| Compound | Space group | System | Theory | Remark | Result |
|---|---|---|---|---|---|
| Ag on the Ti site at the (011) twin boundary in C54 TiSi2 | - | one solute atom per 1.13 nm², with a the shortest axis and c the longest | RPBE | not checked against measurements; the fracture surfaces are metastable | change in ideal work of separation per segregant atom, Rice-Wang thermodynamic model, segregant at its most favourable site on either fracture surface (negative if embrittling) -1.82 eV |
| diamond cubic Si | Fd-3m | Au on Si's site next to Te on Si's site, net spin 2 μB at charge +1 and 1 μB at charge 0 | DD-r²SCAN + one-dimensional multiphonon theory with HSE06 coupling | the spin is unsure; from an extrapolated curve; such values missed their lab check badly, and real capture can be far faster | hole capture cross-section σp at 300 K via direct multiphonon emission, defect charge q = 0 before capture 8.5e-17 cm² |
| monoclinic ZrO2 | P21/c | Te on O's site, on the O site with 3 Zr neighbours at a mean 2.09 Å, net spin 0 μB at charge +2 and 1 μB at charge +1, in a metastable form at charge +1 | HSE06 hybrid DFT | it has rearranged away from the named sites; one charge is never the lowest (negative U) | offset ΔQ of the potential energy curve minima for charge states +2 and +1 4.31 amu^½ Å; maximum displacement of any atom between the q = +2 and q = +1 geometries 0.37 Å |
| 4-layer stack of InSe in AbbA CaaC AbbA BaaB stacking | - | sites lettered from the bottom, anions in capitals | optB86b-vdW | not checked against measurements | interlayer distance between the facing atomic planes of layers 1 and 2 from the bottom 3.009 Å; interlayer distance between the facing atomic planes of layers 2 and 3 from the bottom 3.003 Å; interlayer distance between the facing atomic planes of layers 3 and 4 from the bottom 3.073 Å |
| aqueous conversion of [WO2(OH)2(H2O)2] and C3H6O3 into [WO(C3H4O3)(OH)2(H2O)] with elimination of 2 H2O | - | ligand, in any protonation state: L-lactate | PBE0-D3(BJ)/SMD//B3LYP-D4 with no outer waters | not checked against measurements, and ωB97M-V/SMD's mean absolute error on binding constants is 8.1 log units | log K at 25 °C 5.2 |
| bare tungsten(110) | - | H2O adsorbed on a full inhibitor layer of hexanethiol (bound by HexSH → C6H13S* + ½ H2; 6.1 per nm²), 1.48 nm² cell, gas at 10 Pa | transition-state theory on optB88-vdW//r²SCAN+rVV10 | r2SCAN+rVV10 missed its lab check on layers' densities and losses; includes a rearrangement of the surface; the reference surface relaxed to a lower form | log₁₀ of the equilibrium fractional surface coverage of the undissociated molecule at 250 °C, reactions excluded -11.2 |
| Si substituting for Al at the Σ5 (210)[001] symmetric tilt grain boundary in NiAl with the CsCl structure | - | one solute atom per 0.73 nm² | RPBE | not checked against measurements | E_seg,min (from a substitutional site in bulk NiAl, negative if bound) -0.24 eV |
| α-cristobalite SiO2(101) with 4.9 single silanols per nm² | - | F atom (in a molecule with no bond to the surface; bonded to C; one of 6 alike) of intact adsorbed hexafluoroacetylacetone (enol), coverage 0.61 per nm² | r²SCAN on r²SCAN+rVV10 geometries | - | Bader atomic charge q(F) in the electronic ground state -0.66 e; Bader charge of F with the core hole (hole charge included) 0.07 e; gain in QTAIM electron population of the adsorbate due to the core hole (exaggerates the charge transfer) 0.04; difference between the highest and lowest initial-state F 1s shifts of like atoms 0.18 eV |
| elementary step SiBr2CH3* + * → CH3* + SiBr2* on Si-terminated NbSi2(10-12) | - | - | optB88-vdW//rev-vdW-DF2 | not checked against measurements | energy change of the surface reaction, each species adsorbed on its own 0.08 eV |
| fluorinated m-HfO2(-111) slab with 18.3 F atoms per nm² of surface | - | C atom (bonded to H and 2 C) of intact adsorbed hexafluoroacetylacetone (enol), coverage 0.76 per nm² | PBEsol ΔSCF on r²SCAN+rVV10 geometries | its lab check passed, but had no case like this; the surface is metastable, as it has a lower form; a bond of the surface opens | BE(C 1s) relative to E_vac of the surface prior to adsorption (single-line experimental calibration) 291.72 eV |
| surface step CH2NH(ads) → CH2N(ads) + H(ads) on CsCl-structured RuSi(110) with mixed Ru/Si termination | - | - | harmonic transition-state theory on RPBE//rev-vdW-DF2 | - | lg(k_fwd/s⁻¹) at 200 °C 4.4; lg(k_fwd/s⁻¹) at 300 °C 5.9; lg(k_fwd/s⁻¹) at 400 °C 7.1; log10 of the backward rate constant in site⁻¹ s⁻¹ at 300 °C and unit coverages 2.6; log₁₀ of the surface reaction probability per collision from the gas phase at 300 °C -9.3 |
| aluminum nitride (AlN) | - | N_{i}-H_{i} complex, charge -2, Cs symmetry | r2SCAN meta-GGA | - | average H–Al bond length (2 bonds of the defect H, 72-site supercell, single k-point) 1.755 Å; N–N bond length at the defect (72-site supercell, single k-point) 1.546 Å; net μ_spin 0 Bohr magnetons |
| gaseous AlH(iPr) | - | name: hydrido(isopropyl)aluminium | binary-encounter-Bethe (BEB) theory on Hartree-Fock orbitals with an ωB97M-V threshold | not checked against measurements | electron-impact ionization rate constant (Maxwellian EEDF, Te = 2 eV) 8.9e-16 m³/s; electron-impact ionization rate constant (Maxwellian EEDF, Te = 3 eV) 4.7e-15 m³/s; electron-impact ionization rate constant (Maxwellian EEDF, Te = 5 eV) 2.3e-14 m³/s; electron-impact ionization rate constant (Maxwellian EEDF, Te = 10 eV) 9.9e-14 m³/s |
| gas-phase reaction CoCp2 + H2 → CoCpH + CpH | - | - | r²SCAN-D4//PBE0-D3(BJ) | not checked against measurements; the saddle lies below the separated products; a ground state's spin is unsure; the products need a change of spin; oxidative addition wasn't searched | Δ‡H (one step, 298 K, from separated reactants) 127.9 kJ/mol |
| Rh(CH2CHCH)(CO)2 adsorbed on the Al/Rh termination of RhAl(110) | - | - | rev-vdW-DF2 | - | Bader charge on the adsorbate (net) -1.04 e; ΔΦ upon adsorption (1 adsorbate per 1.01 nm²) -0.05 eV; ω_max of the adsorbate (harmonic) 3098 1/cm |
| aqueous [Mo(OH)3(H2O)3]⁺ | - | distorted octahedral, triplet | B3LYP-D4/C-PCM with no outer waters | - | bond length r(O-H) at the H bearing the most positive charge 0.974 Å; zero-point energy (ZPE) 300.4 kJ/mol; CN(Mo) 6 |